formula & space group & theory & N(E) within ~0.2 eV of EF [states/eV per atom] \\
\hline
Ag4RhCu & #97 & AM05 & 0.463 \\